First-principles data

Q: What does CCSD(T)//ωB97X-D3(BJ) give for the AlF2(CO) + F⁻ channel of DEA to gaseous AlF3(CO) (remark: not checked against measurements)?
A: The thermodynamic energy threshold E_thr at 0 K is 3.70 eV.

Task: estimate the ωB97M-V//ωB97X-D3(BJ) result for the gas-phase dissociation Mo(Me-amd)⁻ → Mo⁻ + Me-amd (Me-amd: N,N'-dimethylacetamidinato) (remark: not checked against measurements; a ground state's spin is unsure).
Answer: dissociation energy at 0 K 2.51 eV

Q: What does r2SCAN+rVV10 give for one Nb atom on free-standing monolayer 1H-WS2 with one S vacancy in the upper face (at the transition state for passing through)?
A: The height relative to the layer mid-plane (negative below) is -1.48 Å, the Bader partial charge of niobium is 1.23 e, the μ_Nb (Hirshfeld) is 0.04 μB, the total spin magnetic moment is 1 μB, the shortest Nb-S distance is 2.29 Å and the shortest Nb-W distance is 2.51 Å.

Q: What does HSE06 on r2SCAN geometries give for a Zn atom (bonded to 5 O; 3.46 Å from the defect) at interstitial H (charge -1; as H on metal; nearest metals Zn at 1.7 Å, Zn at 1.8 Å, Zn at 2.5 Å, Zn at 2.6 Å and Zn at 3.0 Å) in amorphous In-Zn oxide (In:Zn = 1:3) (remark: such values missed their lab check; a learned potential made the glass; usually not the lowest form at this charge; includes a lasting rearrangement of the glass)?
A: The ⁶⁷Zn quadrupolar coupling constant C_Q is 28.9 MHz.

Q: What does r2SCAN-D4/SMD//B3LYP-D4 give for the aqueous cleavage of the Si-O bond of Si(CH3)3-OSi(OH)3 (a cluster model of a silylated oxide or low-k film) by NH3 (1 M etchant, +3 explicit H2O, direct reaction, no adduct formed) (remark: this method missed its lab check)?
A: The Δ‡G at 25 °C (greatest increase from the reactants or any preceding local minimum) is 104.6 kJ/mol and the log10 of the pseudo-first-order Eyring rate constant per bond in s⁻¹ at 25 °C and 1 mol/L etchant is -5.5.

Task: estimate the r2SCAN+rVV10 on rescaled rev-vdW-DF2 geometries result for a substitutional Al impurity at a lattice site 4.4 Å beneath the (10-11) surface of Ru (remark: the same calculation in rev-vdW-DF2 missed its lab check on pure metals).
Answer: E_sub (Al replacing Ru, solid Al and Ru as references) -0.71 eV

Task: estimate the scalar-relativistic CCSD(T) result for a pair of neutral N and La atoms in vacuum (lowest state found, head-on (180° c.m. scattering), c.m. energies) (remark: not checked against measurements).
Answer: r_min(E = 1 eV) 1.388 Å, r_min(E = 3 eV) 1.349 Å, r_min(E = 10 eV) 1.255 Å, r_min(E = 30 eV) 1.112 Å, r_min(E = 100 eV) 0.905 Å and r_min(E = 300 eV) 0.678 Å

Task: estimate the optB88-vdW//rev-vdW-DF2 result for HMe-amd adsorbed on Si-terminated CoSi2(111) (HMe-amd: N,N'-dimethylacetamidine) (remark: the same calculation in rev-vdW-DF2 missed its lab check on binding energies).
Answer: ΔG_ads (harmonic approximation, 200 °C, 10 Pa) -0.16 eV, ΔG_ads (harmonic approximation, 300 °C, 10 Pa) 0.12 eV and ΔG_ads (harmonic approximation, 400 °C, 10 Pa) 0.39 eV

Task: estimate the PBEsol on HSE06 geometries result for a H interstitial in AsGa (charge 0, spin 1/2, about C3v symmetry, nucleus: As with 4 Ga at 2.44 to 2.45 Å, 8.54 Å from the atom with the most spin, mean of 3 alike) (remark: this charge is never the stable one).
Answer: ⁷⁵As nuclear quadrupole coupling constant -7.12 MHz and site spin magnetisation (Voronoi-cell integration) 0.011 electrons

Q: What does RPBE + transition-state theory with r2SCAN vibrations give for Re on Al's site paired with one Al vacancy in Re2Al (I4/mmm) (remark: the same calculation in r2SCAN missed its lab check on diffusion in compounds)?
A: The base-10 logarithm of the point-defect diffusivity (cm²/s) at 300 °C for migration within the basal plane is -29.4.

Task: estimate the harmonic free energies on rev-vdW-DF2 result for an adlayer of atomic I on Hf/N-terminated HfN(100) (1.03 nm² cell) (remark: not checked against measurements; rough, and ignores reactions; a lower bound, as no denser layer was counted).
Answer: equilibrium coverage at 200 °C and 10 Pa I2 7.8 per nm², equilibrium coverage at 300 °C and 10 Pa I2 7.8 per nm² and equilibrium coverage at 400 °C and 10 Pa I2 7.8 per nm²

Task: estimate the CCSD(T)//ωB97X-D3(BJ) result for the gas-phase dissociative ionization e⁻ + SnEtCl → SnCl⁺ + C2H5 + 2 e⁻ (remark: not checked against measurements).
Answer: thermodynamic energy threshold E_thr at 0 K 9.36 eV